formula	space group	system	theory	remark	result	experiment
ZnPdTeO6	P312	-	DFT (r2SCAN)	-	density 6.54 g/cc; E_hull (compound itself excluded from the hull) -9 meV/atom; E_coh 3.76 eV atom⁻¹	-
lithium manganese nitride (Li5Mn6N6)	I4/mmm	-	DFT (r2SCAN)	-	net magnetic moment μ 0.00 Bohr magnetons per atom	-
Ca-Pt-Tl compound Ca2Pt2Tl	Immm	element: H	DFT (r2SCAN)	-	average H binding energy at interstitial sites 0.43 eV atom⁻¹; volume increase of the H-filled structure relative to the unfilled host 14.0 %; moles of H atoms taken up per mole of host formula units 4; energy above competing phases after full H insertion 8 meV/atom; average volume change per H atom added 4.0 Å^3	-
BeSiN2	Pmc21	-	hybrid DFT (HSE06)	-	calculated Eg 6.41 eV	-
V2O3(OH)	P21	-	r2SCAN+U+rVV10	-	average volume per atom 8.8 Å3/atom	-
barium uranium oxide (Ba3UO6)	R-3	-	DFT (r2SCAN)	-	density 6.64 g/cc; E_hull (compound itself excluded from the hull) 13 meV/atom; E_coh 6.14 eV atom⁻¹	-
scandium manganese silicide (ScMnSi)	Pnma	-	DFT (r2SCAN)	-	net magnetic moment μ 0.00 Bohr magnetons per atom	-
Hf-Fe-Be compound HfFe2Be	I4/mmm	-	DFT (r2SCAN)	-	average volume per atom 13.0 Å3/atom	-
In4SiS4	P-421c	-	DFT-PBE	-	average volume per atom 29.8 Å3/atom	-
mercury fluoride (HgF4)	P21/c	-	optB86b-vdW	-	average volume per atom 14.4 Å3/atom	-
sodium silver manganese chloride (NaAg4Mn2Cl12)	P2/m	-	r2SCAN+U+rVV10	-	average volume per atom 23.6 Å3/atom	-
Zr2CuZn3	P6/mmm	-	DFT (r2SCAN)	-	average volume per atom 16.7 Å3/atom	-
YbCuTeF	P4/nmm	-	DFT (r2SCAN)	-	average volume per atom 18.7 Å3/atom	-
CdI2	P-3m1	-	DFT-PBE	-	net magnetic moment μ 0.00 Bohr magnetons per atom	-
NiIBr	I4/m	-	r2SCAN+rVV10	-	density 5.30 g/cc; E_coh 3.08 eV atom⁻¹	-
nickel zirconium fluoride (NiZrF6)	R-3	-	r2SCAN+rVV10	-	formation energy -3.37 eV atom⁻¹	-
cobalt telluride (CoTe)	P63/mmc	-	DFT (r2SCAN)	-	density 8.30 g/cc; E_hull (compound itself excluded from the hull) 86 meV/atom; E_coh 3.54 eV atom⁻¹; density of states at the Fermi energy 0.31 per eV per atom	density 8.77 g/cm³ (B8)
La-Sm-Al compound La3SmAl2	P21/m	-	DFT (r2SCAN)	4f moments left out	net magnetic moment μ 0.00 Bohr magnetons per atom	-
beta-MnO2	P42/mnm	double counting: following, kelvin: 600	PBEsol+DMFT at 600 K, paramagnetic	-	calculated energy gap of the paramagnetic state from dynamical mean-field theory 1.6 eV; largest long-time local moment (z component, paramagnetic DMFT) 2.9 μ_B; maximum instantaneous local moment along a single axis (DMFT) 3.12 μ_B	MnO2 (β, P42/mnm): band gap 0.26 eV
magnesium iron phosphide (MgFe2P2)	Pbcm	-	DFT-PBEsol	-	density 5.56 g/cc; density of states at the Fermi energy 0.50 per eV per atom	-
molybdenum chloride (Mo3Cl7)	C2/m	-	r2SCAN+U+rVV10	-	formation energy -1.05 eV atom⁻¹	-
Cs-Ag compound CsAg	P42/nnm	-	DFT-PBE	-	average volume per atom 63.4 Å3/atom	-
Ba3AlS4Cl	Pnma	-	HSE06 under pressure (with r2SCAN+rVV10's cells and pressures)	-	dE_g/d ln V of the lowest direct gap (HSE06) -0.62 eV	-
lutetium copper silicide (LuCuSi)	P63mc	-	DFT (r2SCAN)	-	elastic shear modulus 65 GPa; modulus of elasticity in tension 161 GPa	-
Mn-Os-Pt-Zn compound Mn2OsPt3Zn2	P4/mmm	-	DFT (r2SCAN)	-	max. atomic moment 3.61 μ_B; magnetization 0.00 T; abs(P(EF)) 0.0 %; ferromagnetic stabilization energy relative to the lowest competing magnetic order -144.3 meV per magnetic atom	-
Hf2IBr3	Pmn21	-	r2SCAN+rVV10	-	average volume per atom 26.9 Å3/atom	-
TlBCl4	P-1	compare: structure	LDA against the same structure	-	E − E_ref (LDA, ref: lower-energy structure in the trial report) 86 meV/atom	-
sodium lanthanum sulfide (NaLaS4)	P4/nbm	-	DFT (r2SCAN)	-	net magnetic moment μ 0.00 Bohr magnetons per atom	-
potassium iron selenide (K2FeSe2)	Ibam	-	r2SCAN+rVV10	-	formation energy -1.05 eV atom⁻¹	-
TeOF2	Pca21	-	r2SCAN+D4	-	formation energy -1.78 eV atom⁻¹	-
MgCoRh2	Fm-3m	-	DFT-PBE	-	formation energy -0.12 eV atom⁻¹	-
Rb2RhF6	P-3m1	-	DFT (r2SCAN)	-	density 4.45 g/cc; E_hull (compound itself excluded from the hull) -95 meV/atom; E_coh 3.82 eV atom⁻¹	-